Computed values

We ran r2SCAN+rVV10 on InEt3 adsorbed on bare amorphous InGaZnO4 (coverage 0.86 per nm², intact) (remark: not checked against measurements; one small patch, and a learned potential made the glass; at best metastable, as a reacted form is lower in r2SCAN+rVV10) and found that its binding energy to the surface (negative if bound) is -2.09 eV.
We ran ωB97M-V//ωB97X-D3(BJ) on the gas-phase silylation SiH2Cl2 + SiH2Cl2 → SiH2ClSiHCl2 + HCl (remark: not checked against measurements) and found that its Δ‡H at 298 K (singlet PES, referenced to separated reactants) is 249.7 kJ/mol.
We ran GGA-PBEsol on the anatase polymorph of TiO₂ with 1 Ga and 1 Ta incorporated substitutionally at Ti sites for every 16 formula units (most stable configuration found, fully relaxed cell, orthorhombic Pmm2, parent anatase axes with a ≤ b) (remark: the same calculation in r2SCAN+rVV10 missed its lab check) and found that its soft-mode frequency along the a axis is 237 1/cm, its b-axis soft-mode frequency is 235 1/cm, its soft TO mode frequency for E ∥ c is 315 1/cm, its soft-mode share of the a-axis lattice permittivity is 0.54, its b-axis soft-mode contribution normalized to the b-axis ionic dielectric constant is 0.71 and its proportion of the ionic dielectric response along c arising from the soft phonon is 0.45.
We ran DD-r2SCAN on Si on Al's site next to a vacancy of Al in alpha-Al2O3 in R-3c (in its lowest form at each charge) (remark: not checked against measurements) and found that its minimum eigenvalue of the elastic dipole tensor P(q = -2), electron chemical potential at the VBM (positive for a defect that expands the host) is -3.5 eV, its intermediate principal component of the defect elastic dipole in charge state -2, Fermi energy at the valence-band maximum, positive for a defect that expands the host is 3.2 eV and its largest eigenvalue of the defect force-dipole tensor at charge -2, with the Fermi level at the valence band edge (positive when the defect expands the lattice) is 3.2 eV.
When the band of the rock of CH3 bonded to N (the 2nd highest in wavenumber of 3 such; 2 modes per cell) at the reacting site before the step O-Hf(C5H5)(NMe2)2* → O-HfH(C5H5)(NMe2)* + MeN=CH2 (earlier: HfCp(NMe2)3 binds at O-H and loses NMe2 as HNMe2) on α-cristobalite SiO2(101) with 4.9 single silanols per nm² (1.6 nm² cell) is calculated with r2SCAN+rVV10 (remark: such values missed their lab check in r2SCAN+rVV10), the intensity-weighted band centre (harmonic) is 1159 1/cm and the harmonic frequency with H replaced by D is 935 1/cm.
When the surface reaction CH₂CHCHCH_ads → CH₂CHCHC_ads + H_ads on single-crystal Rh(111) is calculated with harmonic transition-state theory on rev-vdW-DF2 (remark: this method missed its lab check on barriers), the log10 of the forward rate constant in s⁻¹ at 200 °C is 10.1, the log10 of the forward rate constant in s⁻¹ at 300 °C is 10.7, the log10 of the forward rate constant in s⁻¹ at 400 °C is 11.1 and the log10(k_rev/s⁻¹) at 300 °C, per site at unit coverages is 8.3.
We ran RPBE on r2SCAN+rVV10 geometries on single Na atom on bicrystalline freestanding monolayer h-BN, 21.8° tilt boundary, 5-7 ring structure with N-N bonds (remark: the same calculation in r2SCAN+rVV10 missed its lab check) and found that its binding strength at the deepest site, measured from the isolated atom (positive if bound) is -0.03 eV, its penetration transition-state energy vs. free atom is 5.16 eV, its most favourable site energy, adatom on the perfect sheet taken as zero is 0.01 eV and its relative energy of the pass-through transition state (zero: adatom on pristine sheet) is 5.14 eV.
When the dissociation of ZrBr₄⁻ into ZrBr₃⁻ and Br in the gas phase is calculated with ωB97M-V//ωB97X-D3(BJ) (remark: not checked against measurements; a ground state's spin is unsure), the energy change on dissociation at 0 K is 4.44 eV.
When one CO2 molecule in hydrogenated amorphous silicon carbonitride (SiCN:H) with 39% H (modelled as Si36N22C28H54) (at one cell's bottleneck, centred 1.96 Å from the nearest atom of the undisturbed glass, closest contact C to H 2.12 Å) is calculated with transition-state theory on r2SCAN+rVV10 (remark: not checked against measurements; the glass is a bond-switching model; may hold only below about 10^4 Pa; for the intact gas, which may also react with the glass; uncertain by an order of magnitude or more; a real film may be far more permeable), the log₁₀[P/(mol m⁻¹ s⁻¹ Pa⁻¹)] (that cell, dilute gas, 25 °C) is -20.9.
When the etch step *La + *OH + HBr(g) → *La-Br + H2O(g) (HBr turning OH into H2O) on hydroxylated hexagonal La2O3(0001), with 10.0 OH per nm² (cell area 1.20 nm²) is calculated with r2SCAN+rVV10 (remark: the surface has many forms, and lower ones may exist; the surface is metastable, as it has a lower form), the ZPE correction to the reaction energy (separated reactants → separated products) is 0.07 eV.
When silver on the gallium site (Ag_Ga) in wurtzite GaN in P6₃mc (overall spin moment 3 μB when the defect charge is +1, 2 μB when it is 0) is calculated with HISS (remark: such values missed their lab check), the vertical emission energy for radiative electron capture at charge state +1 is 2.66 eV, the vertical optical ionization energy, electron to the conduction band, initial charge state 0 is 3.49 eV, the vertical emission energy for radiative hole capture at charge state 0 is 0.57 eV and the vertical excitation energy from the VBM to the defect level, initial charge state +1 is 1.39 eV.
When gaseous SnH3Me (name: trihydrido(methyl)tin) is calculated with ωB97M-V//ωB97X-D3(BJ) (remark: not checked against measurements), the first vertical ionization energy is 10.63 eV and the adiabatic ionization energy (AIE) is 9.48 eV.
When Mo at the bcc W Σ5 (210)[001] symmetric tilt GB (solute coverage of one atom per 0.90 nm²) is calculated with GGA-PBEsol (remark: the same calculation in r2SCAN missed its lab check), the segregation energy at the preferred site with respect to the substitutional position in bulk W (negative = exothermic) is -0.21 eV.
When N adsorbed on free-standing single-layer 2H-WS₂ is calculated with HSE06 (remark: the same atoms are lower as another defect; not checked against measurements), the formation energy of the neutral defect relative to gas-phase N₂ is 4.25 eV.
We ran LDA on tetragonal Hf₀.₅Zr₀.₅O₂ in P42/nmc with Al at 6.25% and Y at 6.25% of the cation sites and O vacancies at 3.12% of the O sites for charge neutrality (relaxed lattice parameters and positions (zero stress), one Hf₁₄Zr₁₄Al₂Y₂O₆₂ SQS, no configurational averaging) (remark: the same calculation in r2SCAN+rVV10 missed its lab check; the tetragonal cell is distorted, and is tetragonal only on average) and found that its direction-averaged clamped-strain static permittivity is 26.7, its lowest principal low-frequency permittivity at constant strain, electronic plus ionic is 24.2, its middle eigenvalue of the static dielectric tensor at fixed strain is 26.2 and its highest principal static relative permittivity at constant strain is 29.6.
When tantalum on the zirconium site (Ta_Zr) in ordered Hf₀.₅Zr₀.₅O₂ in Cmmm is calculated with DD-RSH-CAM (remark: this method missed its lab check on levels), the FWHM at 300 K of the luminescence from hole capture by a centre of charge 0 is 0.80 eV.
We ran PBE0-D3(BJ)//ωB97X-D3(BJ) on the gas-phase ion-pair formation e⁻ + dmp → (CH3)2NCH2CH2CH⁺ (rearranged) + H⁻ + e⁻ (parent molecule: 3-dimethylaminopropyl radical) (remark: not checked against measurements) and found that its thermodynamic energy threshold E_thr at 0 K is 8.40 eV.
When Co segregant at the coincidence interface between Mo(110) and β-Si₃N₄(0001) (one impurity atom per 1.05 nm², near-coincidence match of 15:2 surface cells, in-plane rotation 19.5°, misfit accommodated by straining Si₃N₄ 3.6% and 1.5%) is calculated with RPBE (remark: not checked against measurements; an idealized interface, with no sites tried inside the Si3N4), the segregation energy at the preferred site with respect to the substitutional position in bulk Mo (negative = exothermic) is -1.36 eV.
When the reaction CHCCHC* → 2 CHC* on Cu(111) is calculated with r2SCAN+rVV10//rev-vdW-DF2 (remark: the same calculation in rev-vdW-DF2 missed its lab check), the barrier height from the adsorbed reactant to the transition state is 1.04 eV.
We ran r2SCAN+rVV10 on an O atom (bonded to H and Si, and to Ru of the surface) of intact adsorbed SiMe3(OH) on bare (110) face of RuAl (θ = 1.00 nm⁻²) and found that its O–H bond length is 0.96 angstrom, its O–Si bond length is 1.69 angstrom, its O–Ru bond length to the surface is 2.27 angstrom and its perpendicular height above the outermost heavy atom of the adsorbate-free substrate is 2.4 angstrom.
When interstitial H near the interface of amorphous HfO2 on amorphous InGa3Zn2O8 (4.9 Å into the amorphous InGa3Zn2O8 from interface 1, bonded to 1 O at charge +1, bonded to 1 Ga + 1 Zn at charge -1) is calculated with HSE06 (remark: one site in one model; one charge is only metastable; a charge may be bound only by the small cell; its depth differs with its charge; this method missed its lab check; includes rebonding), the ΔQ (+1/0) is 14.3 amu^½ Å.
We ran ωB97M-V without VV10//ωB97X-D3(BJ) on gaseous SnH2(PMe3) (name: dihydrido(trimethylphosphine)tin) and found that its dipole moment is 5.34 D.
We ran RPBE on a single tungsten adatom at an A-type step, with its square microfacet, on Al(111) (remark: the same calculation in r2SCAN+rVV10 missed its lab check on barriers; the adatom is metastable, as it's lower once it enters or rearranges the surface; it may sink or react before it hops) and found that its Ed on the upper terrace (hop mechanism) is 0.178 eV and its diffusion barrier for hopping along the lower step edge is 0.613 eV.
When the gas-phase reaction GeCpCl3 → GeCpCl2 + Cl is calculated with a collision-limit estimate on ωB97M-V//PBE0-D3(BJ) (remark: not checked against measurements), the log₁₀ of the upper-bound high-pressure-limit rate coefficient in s⁻¹ at 200 °C is -24.7, the log₁₀ of the upper-bound high-pressure-limit rate coefficient in s⁻¹ at 300 °C is -17.3 and the log₁₀ of the upper-bound high-pressure-limit rate coefficient in s⁻¹ at 400 °C is -12.1.